Simulation summary

RbMo3Te3 (No. 176), Ba_{Rb} defect, on 1 of 4 sublattice sites / GGA-PBEsol / lattice parameter a 9.691 Å / unit-cell parameter c 4.565 Å / mean distance between the dopant and its 9 nearest neighbours 3.620 Å / relative change in volume per atom -2.834 %
Ti2NbVSi8 (No. 25), Ge_{Si} defect (site 1 of 8), 6.25% Ge doping / r²SCAN / lattice parameter a 3.506 Å / b lattice parameter 3.571 Å / unit-cell parameter c 13.56 Å / mean distance between the dopant and its 8 nearest neighbours 2.613 Å / relative change in volume per atom 0.815 %
SnSi2 (C2/m), As substituting for Sn (next to 1 Si and 3 Sn), 8.33% As / r²SCAN / lattice parameter a 17.58 Å / b lattice parameter 4.089 Å / unit-cell parameter c 8.220 Å / mean distance between the dopant and its 4 nearest neighbours 2.594 Å / relative change in volume per atom -0.837 %
BaSrTi2O6 (No. 160), Bi_{Ti} defect (site 2 of 2), 25% Bi doping / GGA-PBEsol / lattice parameter a 5.698 Å / unit-cell parameter c 14.16 Å / mean distance between the dopant and its 6 nearest neighbours 2.200 Å / relative change in volume per atom 7.510 %
NbMoS4 (P-6m2), W substituting for Nb, under +3% of biaxial strain in the (0001) plane, 1 in 4 / PBE+D3(BJ) / lattice parameter a 3.323 Å / unit-cell parameter c 11.86 Å / mean distance between the dopant and its 6 nearest neighbours 2.431 Å / relative change in volume per atom -0.221 %
TeSe5 (P1), Sb substituting for Se (site 1 of 5), 4% Sb / GGA-PBEsol / lattice parameter a 4.106 Å / b lattice parameter 6.565 Å / unit-cell parameter c 6.644 Å / mean distance between the dopant and its 2 nearest neighbours 2.696 Å / relative change in volume per atom -0.126 %
ordered MoSe0.5Te1.5 (No. 156) / rev-vdW-DF2 / lattice parameter a 3.476 Å
TiVO4 (P-421m), Nb substituting for V, 1 in 4 / GGA-PBEsol / lattice parameter a 4.598 Å / unit-cell parameter c 5.837 Å / mean distance between the dopant and its 6 nearest neighbours 1.974 Å / relative change in volume per atom 2.775 %
SrInAl2Sb (No. 156) / GGA-PBEsol / lattice parameter a 4.520 Å / unit-cell parameter c 7.813 Å
CsKF2 (P4/mmm) / GGA-PBE / lattice parameter a 4.129 Å / unit-cell parameter c 5.813 Å / density 3.518 g/cm³ / mean distance to the closest neighbouring atom 2.906 Å / shortest interatomic distance 2.906 Å
ZrSiSe (No. 129) / GGA-PBEsol / lattice parameter a 3.593 Å / unit-cell parameter c 8.345 Å [observed: a = 3.623 Å (tetragonal)]
α′-Ag3In, Sn_{In} defect, on 1 of 8 sublattice sites / GGA-PBE / lattice parameter a 4.241 Å / mean distance between the dopant and its 12 nearest neighbours 3.011 Å / relative change in volume per atom 0.551 %